First-principles data

HSE06 on r2SCAN geometries predicts that an O atom (bonded to 3 In; 3.87 Å from the defect) at interstitial H (charge +1; as a hydroxyl; nearest metals Ga at 2.3 Å, Zn at 2.4 Å, Ga at 2.7 Å, Zn at 2.9 Å and Ga at 3.6 Å) in amorphous In-Ga-Zn oxide (In:Ga:Zn = 1:1:2) (remark: such values missed their lab check; a learned potential made the glass) has a nuclear quadrupole coupling constant C_Q of ¹⁷O of 5.42 MHz.
r2SCAN+rVV10 gives wurtzite AlN with 16.7% Mg and 16.7% Ti on the cation sublattice ((0001)-oriented film at -1% biaxial strain, single Al32Mg8Ti8N48 special quasirandom structure) (remark: this method missed its lab check) a square of the thickness-mode electromechanical coupling factor k_t of 8.2 %.
PBEsol on r2SCAN geometries predicts that vacancy-assisted Cu migration in molybdenum mononitride [Pnma] (on the Mo site, paired with a V_Mo, axes b < c < a, rich limits from the pure elements or spontaneous vacancy formation, competing phases ignored) (remark: the same calculation in r2SCAN missed its lab check; the perfect host can distort, which makes this less sure; a structure wasn't relaxed in its final electronic state; diffusion in real samples may be far faster) has an activation energy for diffusion including vacancy formation in the molybdenum-rich limit of 3.68 eV and an activation energy for diffusion including vacancy formation in the nitrogen-rich limit of 2.61 eV.
RPBE//r2SCAN+rVV10 gives the reaction N(g) → N(surface) on initially bare Ir(111), after adsorbing 3.9 N per nm² (0.76 nm² cell) (remark: r2SCAN+rVV10 missed its lab check) a mean ΔE_rxn from zero up to this coverage of -4.80 eV.
RPBE//rev-vdW-DF2 gives the reaction CF* → C* + F* on W(110) an activation barrier relative to the adsorbed reactant of 0.82 eV.
RPBE//rev-vdW-DF2 gives the dissociation step *Al(CH3)Cl → *AlCl + *CH3 on the Al-terminated (001) facet of theta-phase CuAl2 (remark: this method puts whole depositions too far uphill) a ΔE_r (each adsorbed species calculated separately) of 0.39 eV.
r2SCAN on r2SCAN+rVV10 geometries predicts that a surface O atom (bonded to H and Si, and to Ti of the adsorbate; donating an H bond to O; 0.4 Å below the adsorbate-free surface's top heavy atom; one of 2 alike) beside intact adsorbed TiI4 on amorphous SiO2 with 4.1 OH per nm² (coverage 0.69 per nm²) (remark: one small patch, and a learned potential made the glass; the surface is metastable, as it has a lower form) has a ground-state Bader charge of O of -1.53 e, a net Bader charge of the core-ionized oxygen atom, core-hole charge included of -0.92 e and a peak-to-peak variation of the initial-state oxygen 1s shift among like atoms of 0.11 eV.
ωB97M-V//ωB97X-D3(BJ) gives the gas-phase dissociative electron attachment e⁻ + NiO(OH) → NiO⁻ + OH (remark: not checked against measurements; a ground state's spin is unsure) a thermochemical threshold at 0 K of 2.11 eV.
ωB97M-V/SMD//B3LYP-D4 gives the first transition state in the aqueous cleavage of the In-O bond of In(OH)2(H2O)-OGa(OH)2(H2O) (a cluster model of an oxide of In, Ga, Zn or Sn, such as IGZO or ITO) by oxalic acid (3 further explicit waters, etchant at 1 mol/L, a path on which the metal first binds the new group; at this point: In-O forms) an In-O WBO (bond to leaving group) of 0.43, an IAO net charge q(In) of the central atom of 1.70 e, an IAO partial charge of the leaving oxygen atom of -0.84 e and a bond order (Wiberg) of the nascent In–O bond of 0.10.
rev-vdW-DF2 gives the reaction Ni(Me-amd)* → Ni* + Me-amd* on Al/Ni-terminated NiAl(110) precovered with 12.8 Al per nm² (0.94 nm² cell, Me-amd: N,N'-dimethylacetamidinate) (remark: this method missed its lab check on clean surfaces' barriers; the surface itself rearranges) an activation barrier relative to the adsorbed reactant of 0.27 eV, an E_a,rev (from separately adsorbed products) of 0.64 eV and a ΔE_a,app (covered − clean), with gas-phase reference states of -1.93 eV.
HSE06 on r2SCAN geometries predicts that interstitial Cu in amorphous La2Si2O7 (q = -1 e, Fermi level in mid-gap, arithmetic mean over the global-minimum sites of the cells) (remark: not checked against measurements; a learned potential made the glass) has a solution energy relative to a free Cu atom of 0.24 eV.
DFT-PBEsol gives wurtzite AlN with Ca on 4.17% of the cation sites and Si on 4.17% of the cation sites (stress-free, one quasi-random Al44Ca2Si2N48 cell) (remark: not checked against measurements) a cell parameter a of 3.131 angstrom and a c-axis length of 5.008 angstrom.
r2SCAN+rVV10 predicts that a surface O atom (bonded to 3 Hf; 3.9 Å below the adsorbate-free surface's top heavy atom) beside reacted HCl (split into Cl (on Hf) and H (on O)) on amorphous HfO2 with 6.7 OH per nm² (coverage 0.84 per nm²) (remark: one small patch, and a learned potential made the glass; other products may be lower) has a smallest bonded O–Hf distance of 2.00 angstrom and a largest bond length d(O–Hf) of 2.17 angstrom.
harmonic transition-state theory on rev-vdW-DF2 gives the reaction Ru(EtCp)(dmpd)* → Ru(EtCp)* + dmpd* on Ru(0001) precovered with 10.1 H per nm² (1.59 nm² cell, dmpd: 2,4-dimethylpentadienyl) (remark: this method missed its lab check on clean surfaces' barriers; the search may have missed a lower arrangement of the layer; any barrier to entering the layer is left out; only an estimate, as no saddle converged; may be too fast, as any rise to the separated fragments isn't counted; further bonds break past the saddle) a common logarithm of the reaction probability per surface collision from the gas phase at 300 °C, layer blocking not included of 0.0.
PBE0-D3(BJ)//ωB97X-D3(BJ) gives gaseous Zn(dmae)2 (name: bis(2-dimethylaminoethoxo)zinc) (remark: not checked against measurements) a vertical ionization energy of 7.62 eV and an AIE (cation rearranges) of 7.17 eV.
LAK on r2SCAN geometries gives a Ga atom (neighbours O at 1.83, 1.86, 1.88 and 1.89 Å; nearest metal Ga at 2.85 Å; 1.79 Å from the defect) at an O vacancy (charge +1; the missing O was bonded to 3 Ga; nearest metals Ga at 1.8 Å, Ga at 1.8 Å, Ga at 1.9 Å, Ga at 3.4 Å and Ga at 3.5 Å) in Ga2O3 in the amorphous state (remark: not checked against measurements; a learned potential made the glass; the isotropic part lacks core polarization; this form is never the stable one in HSE06) an isotropic hyperfine parameter for ⁶⁹Ga of 15.1 MHz, a smallest-magnitude principal value of the ⁶⁹Ga hyperfine tensor of 7.2 MHz, a principal value of A(⁶⁹Ga) with the second-largest magnitude of 9.7 MHz and a principal ⁶⁹Ga HFCC (largest in magnitude) of 28.5 MHz.
DFT-r2SCAN predicts that the recoil ejection of Cl from the surface of initially clean Si(100)-p(2×2) (asymmetric dimers) with 5.1 Cl/nm² added (topmost Cl, bonded to 1 surface Si atom, initial velocity along the outward normal, 1.18 nm² supercell, T = 0 K) (remark: Bader's method divides the host's own bonds unreliably) has a pre-recoil average Bader net charge of the silicon atoms bonded to it of 0.70 e.
HSE06-D3(BJ)//r2SCAN+rVV10 gives MoO2Cl2 adsorbed on a full inhibitor layer of 1,2,4-triazole (bound by triazole + NH2* → C2H2N3* + NH3; 3.4 per nm²), less one molecule per cell, on non-crystalline Si3N4 with 4.3 surface NH2 and 4.3 surface NH per square nanometer (1.16 nm² of surface per supercell) (remark: not checked against measurements; one patch of a glass that a learned potential made; the slab has a lower form) an E_ads of the molecule (negative = bound) of -1.44 eV.
LAK gives C on O's site in a stack of amorphous HfO2 between TaN(001) electrodes (2.1 Å from the electrode's outer plane at interface 1, at a site bonded to 3 Hf + 1 Ta, 8.0×10¹³ per cm²) (remark: one site in one model; not checked against measurements) a formation energy E_form at the metal electrode's Fermi level (chemical potentials from graphite and the O2 molecule) of 5.17 eV.
r2SCAN+rVV10//rev-vdW-DF2 gives the reaction HCOOH* → HCOO* + H* on Rh(111) precovered with 9.9 CO per nm² (1.01 nm² cell) (remark: the same calculation in rev-vdW-DF2 missed its lab check on clean surfaces' barriers; the barrier may be too high, as the path starts above the reactants' lowest state; any barrier to entering the layer is left out; the slab's lower magnetic state isn't used) a TS energy vs. gas-phase reactant of -0.16 eV.
DFT-r2SCAN predicts that an O vacancy occupied by a single H atom in a-InGaZnO4 (charge +1, with H bonded to Ga at 1.60 Å, Zn at 2.00 Å, In at 2.40 Å, and 2.65 Å from the nearest O) (remark: a learned potential made the glass; this method's wavenumbers just missed their lab check) has a highest harmonic vibrational frequency of H of 1755 cm-1 and a Bader charge of H of -0.47 e.
r2SCAN-D4//ωB97X-D3(BJ) predicts that the gas-phase dissociative ionization e⁻ + BBr3(py) → BBr3 + pyridine⁺ + 2 e⁻ (py: pyridine) (remark: not checked against measurements) has a thermochemical threshold at 0 K of 10.01 eV.
transition-state theory on HSE06-D3(BJ)//r2SCAN+rVV10 gives the reaction MoOF4 → MoOF3* + F* at a full inhibitor layer of acetylacetone (enol) (bound by Hacac + OH* → C5H7O2* + H2O; 3.6 per nm²), less one molecule per cell, on amorphous Al2O3 with 7.2 OH per nm² (1.11 nm² cell, gas at 10 Pa) (remark: not checked against measurements; from a constrained structure, not a true saddle; in the adsorbed product the ligand only bridges to the surface; one patch of a glass that a learned potential made; the product can fall back, so it assumes a further step that takes 1 s; the slab has a lower form; the true top may be higher; with estimated vibrations) a log10 of the site-normalised net rate (s⁻¹) at 250 °C, parallel reactions not considered of 0.3, a log10 of the site-normalised net rate (s⁻¹) at 400 °C, parallel reactions not considered of -2.9 and a log10 of the site-normalised net rate (s⁻¹) at 550 °C, parallel reactions not considered of -5.0.
DFT-HSE06 predicts that wurtzite ZnO with Ca on 8.33% of the cation sites (stress-free, one quasi-random Zn44Ca4O48 cell) (remark: this method missed its lab check) has a calculated energy gap (counting any defect levels) of 2.74 eV.
DD-RSH-CAM gives a Mn(Ge) center in α-germanium monotelluride a shortest Mn–Te bond length, q = 0 of 2.90 angstrom and a displacement of Mn from the lattice site in charge state 0 of 0.14 angstrom.
PBE0-D3(BJ)//ωB97X-D3(BJ) gives the gas-phase dissociative ionization e⁻ + MoMeF3 → MoF3 + CH3⁺ + 2 e⁻ (remark: not checked against measurements) a thermochemical threshold at 0 K of 12.25 eV.
PW6B95-D3(BJ)//ωB97X-D3(BJ) predicts that the silylation channel of the gas-phase RhCl3 + SiH4 reaction leading to Rh(SiH3)Cl2 + HCl (remark: not checked against measurements; a ground state's spin is unsure) has a ΔH_rxn at 298 K of -91.0 kJ mol⁻¹.
r2SCAN with a full core hole predicts that an O atom (neighbours In at 2.14 Å (which has 6 O), In at 2.20 Å (5 O), In at 2.21 Å (6 O)) in a-InGaZnO (In:Ga:Zn = 5:1:6) (defect-free quenched configuration #2, spectral broadening 1 eV, measured ZnO peak used as the energy calibration standard) (remark: not checked against measurements; a learned potential made the glass) has a cross section at the 1st of 2 maxima in the O K-edge NEXAFS spectrum of 1.03 Mb and an O K-edge XAS peak cross-section (peak 2 of 2) of 1.01 Mb.
PBE0-D3(BJ)//ωB97X-D3(BJ) gives the gas-phase ion-pair formation e⁻ + SiEtF → SiEt⁺ + F⁻ + e⁻ (remark: not checked against measurements) a thermochemical threshold at 0 K of 9.68 eV.
PBEsol (partly with r2SCAN force constants) + T-matrix and Boltzmann transport predicts that a Fe(C) center in 3C-silicon carbide [F-43m] (spin-1/2 defects of charge +1 at 1×10²⁰ cm⁻³, off-site Fe in a vacancy-interstitial-type geometry, free-carrier scattering omitted) (remark: the same calculation in r2SCAN missed its lab check on dopants that give free carriers; the defect's scattering is probably a little low; leaves out scattering by the defect's spin or reorientation; may not be converged in the phonon mesh; from a small supercell, whose images affect the defect strongly; rough, as it relaxed to another structure than r2SCAN's; that move may be an artifact of one k-point; sensitive to a small gap between the defect's levels) has a reduction in lattice thermal conductivity at room temperature of 69 % and a 1/κ_defective − 1/κ_pristine at room temperature of 4.5 m K/kW.
DFT-r2SCAN predicts that wurtzite AlN with Ca on 8.33% of the cation sites and Si on 8.33% of the cation sites ((0001) film at -3% biaxial strain, one quasi-random Al40Ca4Si4N48 cell) (remark: the same calculation in r2SCAN+rVV10 missed its lab check) has a square of the thickness-mode electromechanical coupling factor k_t of 2.3 %.
optB88-vdW//rev-vdW-DF2 gives AlH(CH3) adsorbed on the Al-terminated RuAl(100) surface pre-covered by 22.3 Ru nm⁻² (slab area 1.07 × 10⁻¹⁴ cm² per cell) (remark: the same calculation in rev-vdW-DF2 missed its lab check on clean surfaces; a bond is so stretched that an adsorbate may be little more than its pieces; the program warned about an electronic state; the layer is metastable) a formation energy referenced to solid aluminum and CH4 gas of -2.63 eV and a change in adsorbate binding energy from the clean surface (positive = weakened, negative = strengthened) of -2.68 eV.